DFT results

Q: What does PBEsol on HSE06 geometries give for a vanadium interstitial in germanium-I (at the measured lattice, charge +1, spin 2, about Td symmetry, nucleus: Ge with 4 Ge at 2.45 Å, 6.33 Å from the atom with the most spin, mean of 24 alike) (remark: not a gapped ground state in this method; the isotropic part lacks core polarization)?
A: The isotropic ⁷³Ge hyperfine coupling a is -1.71 MHz and the axial ⁷³Ge hyperfine coupling b (A∥ = a + 2b) is -0.03 MHz.

Task: estimate the DFT-HSE06 result for germanium-site ruthenium in rutile germanium(IV) oxide (P42/mnm, tetragonal) (charge +1, spin 3/2, about D2h symmetry, nucleus: Ge with 6 O at 1.87 to 1.95 Å, 3.48 Å from the atom with the most spin, mean of 4 alike) (remark: the isotropic part lacks core polarization).
Answer: isotropic ⁷³Ge hyperfine coupling a -0.49 MHz and axial ⁷³Ge hyperfine coupling b (A∥ = a + 2b) -0.12 MHz

Task: estimate the DD-PBE0 on HSE06 geometries result for aluminum-site germanium next to aluminum-site zirconium in alpha-aluminum(III) oxide (charge -1, spin 1/2, about C3 symmetry, nucleus: Ge with 3 O at 2.00 to 2.01 Å, part of the defect and with the most spin) (remark: the isotropic part lacks core polarization).
Answer: isotropic ⁷³Ge hyperfine coupling a -204 MHz and axial ⁷³Ge hyperfine coupling b (A∥ = a + 2b) -27.5 MHz

Task: estimate the DFT-HSE06 result for aluminum-site germanium next to aluminum-site germanium in wurtzite aluminium nitride (charge -1, spin 1/2, about Cs symmetry, nucleus: Ge with 4 N at 1.88 to 2.01 Å, part of the defect and with the most spin) (remark: this charge is never the stable one; the isotropic part lacks core polarization).
Answer: isotropic ⁷³Ge hyperfine coupling a -615 MHz and axial ⁷³Ge hyperfine coupling b (A∥ = a + 2b) -9.03 MHz

Task: estimate the r2SCAN on HSE06 geometries result for silicon-site nickel in zinc-blende SiGe (an ordered alloy, charge -2, spin 1, about C3v symmetry, nucleus: Ge with 1 Ni at 2.33 Å and 3 Si at 2.37 Å, 2.33 Å from the atom with the most spin) (remark: rough, as it's sensitive to the k-mesh; the isotropic part lacks core polarization).
Answer: isotropic ⁷³Ge hyperfine coupling a 3.61 MHz and axial ⁷³Ge hyperfine coupling b (A∥ = a + 2b) 0.11 MHz

Task: estimate the PBEsol on HSE06 geometries result for zirconium-site germanium next to zirconium-site hafnium in m-zirconium(IV) oxide (charge +1, spin 1/2, about C1 symmetry, nucleus: Ge with 6 O at 1.85 to 2.15 Å, part of the defect, 2.88 Å from the atom with the most spin) (remark: the isotropic part lacks core polarization).
Answer: isotropic ⁷³Ge hyperfine coupling a 0.58 MHz and axial ⁷³Ge hyperfine coupling b (A∥ = a + 2b) -0.09 MHz